At the r²SCAN level, NiSb2 (Pnnm) shows a DOS within ~0.2 eV of E_F of 0.418 states/eV per atom, a modulus of rigidity (Hill average) of 49.44 GPa, a Young's modulus (Voigt–Reuss–Hill average) of 126.6 GPa, a polycrystalline Poisson's ratio ν (Hill average) of 0.281, a longitudinal wave velocity of the polycrystalline aggregate of 4.523 km/s and a v_t (polycrystal) of 2.498 km/s.